DFT results

Crystal & Symmetry & System & Functional & Remark & Result \\
\hline
diniobium nitride & P-31m & vacancy-mediated vanadium diffusion, on the Nb sublattice, in a pair with one Nb vacancy & DFT (r2SCAN) & not checked against measurements; activation energies built on it missed their lab check & migration barrier within the (001) plane 2.97 eV; upper bound on the migration barrier for three-dimensional diffusion 3.39 eV; energy of the highest solute–vacancy exchange transition state above the lowest-energy solute–vacancy pair 2.70 eV \\
iridium monosilicide & Pnma & Pt$_{i}$ migration, lattice parameters b < a < c & DFT (r2SCAN) & not checked against measurements & migration barrier E$_m$ (∥ [010]) 1.73 eV; migration barrier in all three dimensions 2.46 eV; dissolution energy of Pt at the rate-limiting saddle point (reference: bulk platinum) 3.51 eV; E$_{int}$ − E$_{min}$, with E$_{int}$ for the true interstitial and E$_{min}$ for the lowest-energy form, on a host site 0.57 eV; activation energy for migration as a true interstitial, with no stop on a host atom's site 1.55 eV \\
NbN & P-6m2 & Cd migration by the vacancy mechanism, on N's site, paired with a vacancy of N & PBEsol on r2SCAN geometries & not checked against measurements; an upper bound; a structure wasn't relaxed in its final electronic state; activation energies built on it missed their lab check & migration barrier within the (001) plane 2.77 eV; upper bound on the migration barrier for three-dimensional diffusion 4.28 eV; energy of the highest solute–vacancy exchange transition state above the lowest-energy solute–vacancy pair 1.35 eV \\
titanium carbide & Fm-3m & vacancy-mediated Ir diffusion, on the C sublattice, in a pair with one C vacancy & DFT (r2SCAN) & not checked against measurements; activation energies built on it missed their lab check & migration barrier in all three dimensions 2.63 eV; energy of the highest solute–vacancy exchange transition state above the lowest-energy solute–vacancy pair 2.63 eV \\
molybdenum monocarbide & P-6m2 & vacancy-mediated Mg diffusion, on the Mo sublattice, in a pair with one Mo vacancy & RPBE on r2SCAN geometries & not checked against measurements; activation energies built on it missed their lab check & migration barrier within the (001) plane 2.92 eV; upper bound on the migration barrier for three-dimensional diffusion 3.22 eV; energy of the highest solute–vacancy exchange transition state above the lowest-energy solute–vacancy pair 1.13 eV \\
OsAl & Pm-3m & La migration by the vacancy mechanism, on Al's site, paired with a vacancy of Al & optB86b-vdW on r2SCAN geometries & not checked against measurements; an upper bound; activation energies built on it missed their lab check & migration barrier in all three dimensions 4.45 eV; energy of the highest solute–vacancy exchange transition state above the lowest-energy solute–vacancy pair 2.40 eV \\
diffusion of the substitutional Mn–Al-vacancy pair along the Σ3 (112)[1-10] STGB of CsCl-type IrAl & - & - & DFT (r2SCAN) & not checked against measurements & ΔE$_m$ ([1-10]) 2.40 eV; ΔE$_m$ ([11-1]) 3.44 eV; minimum migration barrier over directions, relative to the bulk value -0.73 eV; migration barrier in the easiest direction minus the bulk's, plus the segregation energy -0.26 eV \\
rutile germanium dioxide & P4$_2$/mnm & Co$_{i}$ migration, path: the lowest for long-range travel along one line, charge +3 & DFT (PBEsol) & a change of spin could lower the barrier; not checked against measurements & migration barrier 2.61 eV \\
tantalum nitride & P-6m2 & Au$_{i}$ migration & RPBE on r2SCAN geometries & not checked against measurements & migration barrier within the (001) plane 2.59 eV; upper bound on the migration barrier for three-dimensional diffusion 4.56 eV; dissolution energy of Au at the rate-limiting saddle point (reference: bulk gold) 15.70 eV; E$_{int}$ − E$_{min}$, with E$_{int}$ for the true interstitial and E$_{min}$ for the lowest-energy form, on a host site 1.97 eV; activation energy for migration as a true interstitial, with no stop on a host atom's site 1.80 eV \\
ruthenium monosilicide & Pm-3m & Ti$_{i}$ migration & optB86b-vdW on r2SCAN geometries & not checked against measurements & migration barrier in all three dimensions 2.05 eV; dissolution energy of Ti at the rate-limiting saddle point (reference: bulk titanium) 7.18 eV; E$_{int}$ − E$_{min}$, with E$_{int}$ for the true interstitial and E$_{min}$ for the lowest-energy form, on a host site 1.66 eV; activation energy for migration as a true interstitial, with no stop on a host atom's site 0.61 eV \\
MoP & P-6m2 & In migration by the vacancy mechanism, on Mo's site, paired with a vacancy of Mo & optB86b-vdW on r2SCAN geometries & not checked against measurements; a structure wasn't relaxed in its final electronic state; a saddle isn't fully relaxed; activation energies built on it missed their lab check & migration barrier within the (001) plane 3.94 eV; upper bound on the migration barrier for three-dimensional diffusion 4.60 eV; energy of the highest solute–vacancy exchange transition state above the lowest-energy solute–vacancy pair 0.56 eV \\
pentatitanium trisilicide & P6$_3$/mcm & Os$_{i}$ migration & PBEsol on r2SCAN geometries & not checked against measurements; a lower, disordered structure isn't counted & migration barrier E$_m$ (∥ [001]) 0.09 eV; migration barrier in all three dimensions 2.99 eV; dissolution energy of Os at the rate-limiting saddle point (reference: bulk osmium) 1.91 eV \\
IrO2 & P42/mnm & Sc migration by the vacancy mechanism, on Ir's site, paired with a vacancy of Ir & DFT (r2SCAN) & not checked against measurements; activation energies built on it missed their lab check & migration barrier E$_m$ (∥ [110]) 4.83 eV; upper bound on the migration barrier within the (001) plane 4.85 eV; upper bound on the migration barrier for three-dimensional diffusion 5.15 eV; energy of the highest solute–vacancy exchange transition state above the lowest-energy solute–vacancy pair 2.39 eV \\
ZrC & Fm-3m & Bi migration by the vacancy mechanism, on C's site, paired with a vacancy of C & DFT (r2SCAN) & not checked against measurements; activation energies built on it missed their lab check & migration barrier in all three dimensions 3.65 eV; energy of the highest solute–vacancy exchange transition state above the lowest-energy solute–vacancy pair 2.77 eV \\
Nb4N3 & I4/mmm & Na migration by the vacancy mechanism, on Nb's site, paired with a vacancy of Nb & PBEsol on r2SCAN geometries & not checked against measurements; activation energies built on it missed their lab check & migration barrier within the (001) plane 3.51 eV; upper bound on the migration barrier for three-dimensional diffusion 4.74 eV; energy of the highest solute–vacancy exchange transition state above the lowest-energy solute–vacancy pair 2.53 eV \\
rhenium & P6$_3$/mmc & vacancy-mediated Nb diffusion, on the Re sublattice, in a pair with one Re vacancy & optB86b-vdW on r2SCAN geometries & not checked against measurements & migration barrier within the (001) plane 1.70 eV; upper bound on the migration barrier for three-dimensional diffusion 1.87 eV; energy of the highest solute–vacancy exchange transition state above the lowest-energy solute–vacancy pair 0.36 eV; solute–vacancy binding energy (positive = attractive) 0.31 eV \\
diffusion of the interstitial O along the coincidence interface of RuAl(110) with Ti(0001) & - & 10:18 coincidence cell, rotation angle 5.3°, Ti strained by -2.2% and -4.2% & DFT (r2SCAN) & this method missed its lab check; an idealized interface; the defect probably lies lower away from the interface & ΔE$_m$ ([001]) 1.24 eV; ΔE$_m$ ([1-10]) 1.24 eV; minimum migration barrier over directions, relative to the bulk value -0.35 eV; migration barrier in the easiest direction minus the bulk's, plus the segregation energy -3.26 eV \\
diffusion of the pair of substitutional S and a vacancy on Si sites along the coincidence interface of tetragonal WSi2(110) with Ti-terminated TiN(111) & - & matched at 4:9 surface cells, rotated by 0.2°, TiN strained by 1.2% and 0.4% & DFT (PBEsol) & the same calculation in r2SCAN missed its lab check; an idealized interface & ΔE$_m$ ([-111]) 3.24 eV; migration energy in the plane, orthogonal to [-111] 3.24 eV; minimum migration barrier over directions, relative to the bulk value 2.02 eV; migration barrier in the easiest direction minus the bulk's, plus the segregation energy 0.24 eV \\
gallium arsenide & - & Va$_{As}$-mediated S$_{As}$ diffusion, path: the lowest for long-range travel, charge -2 & DFT (PBEsol) & - & migration barrier 2.40 eV \\
ditungsten carbide & P-31m & vacancy-mediated Bi diffusion, on the W sublattice, in a pair with one W vacancy & PBEsol on r2SCAN geometries & not checked against measurements; activation energies built on it missed their lab check & migration barrier within the (001) plane 4.44 eV; upper bound on the migration barrier for three-dimensional diffusion 4.97 eV; energy of the highest solute–vacancy exchange transition state above the lowest-energy solute–vacancy pair 4.35 eV \\
hafnium carbide & Fm-3m & vacancy-mediated Cr diffusion, on the Hf sublattice, in a pair with one Hf vacancy & DFT (r2SCAN) & not checked against measurements; a lower path may be missing; activation energies built on it missed their lab check & migration barrier in all three dimensions 5.21 eV; energy of the highest solute–vacancy exchange transition state above the lowest-energy solute–vacancy pair 4.95 eV \\
platinum & - & Va$_{Pt}$-mediated Ni$_{Pt}$ diffusion, path: the lowest for long-range travel & RPBE & - & migration barrier 1.08 eV \\
hafnium & P6$_3$/mmc & Pd$_{i}$ migration & RPBE on r2SCAN geometries & not checked against measurements; activation energies built on it missed their lab check & migration barrier within the (001) plane 0.04 eV; migration barrier in all three dimensions 0.18 eV \\
diffusion of the interstitial H along the Σ7 (321)[-111] symmetric tilt grain boundary in CsCl-type RuAl & - & - & DFT (r2SCAN) & not checked against measurements & ΔE$_m$ ([-111]) 0.48 eV; ΔE$_m$ ([1-45]) 0.64 eV; minimum migration barrier over directions, relative to the bulk value 0.28 eV; migration barrier in the easiest direction minus the bulk's, plus the segregation energy -0.15 eV \\